Simulation summary

Within r2SCAN on HSE06 geometries, the Ag(Zn)-N(O) complex in zincite (zinc oxide) (charge +3, spin 1/2, about Cs symmetry, nucleus: Zn with 3 O at 1.89 to 1.93 Å, 2.82 Å from the atom with the most spin, mean of 2 alike) is found to have a ⁶⁷Zn quadrupolar coupling constant C_Q of 53.9 MHz and a net spin within the atom's Voronoi cell of 0.010 electrons.